DFT results

Task: estimate the r2SCAN+rVV10 on rescaled rev-vdW-DF2 geometries result for an interstitial O atom beneath the ScSi(010) surface with Sc termination (axes c < a < b, 1.7×10¹⁴ O atoms/cm², most stable site 2.15–4.3 Å deep) (remark: the same calculation in rev-vdW-DF2 missed its lab check on pure metals; run without spin, though it may be magnetic).
Answer: E_abs (O reference: H2O(g) − H2(g), exothermic if < 0) -1.40 eV and energy relative to the O adatom 0.08 eV

Q: What does rev-vdW-DF2 give for Si/Ti-terminated TiSi(210) with O in a subsurface interstitial position (axes b < c < a, 1.0 O atoms/nm², most stable site 2.15 to 4.3 Å deep) (remark: this method missed its lab check on pure metals)?
A: The E_abs (O reference: H2O(g) − H2(g), exothermic if < 0) is 0.50 eV and the energy relative to the O adatom is 2.16 eV.

Q: What does BEEF-vdW on rescaled rev-vdW-DF2 geometries give for an interstitial N atom beneath the NbSi2(10-12) surface with Si termination (1.0 × 10¹⁴ N atoms/cm², most stable position down to a depth of 2.15 Å) (remark: the same calculation in rev-vdW-DF2 missed its lab check on pure metals)?
A: The energy of absorption per N atom from NH3 gas with release of 3/2 H2 gas (negative if exothermic) is 1.13 eV and the energy relative to the N adatom is 1.41 eV.

Q: What does rev-vdW-DF2 give for an interstitial B atom beneath the Ru(10-10) surface (1.4 × 10¹⁴ B atoms/cm², most stable position down to a depth of 2.15 Å) (remark: this method missed its lab check on pure metals; a host atom moved far off its site)?
A: The energy of absorption per B atom from BH3 gas with release of 3/2 H2 gas (negative if exothermic) is -0.65 eV and the energy relative to the B adatom is 0.70 eV.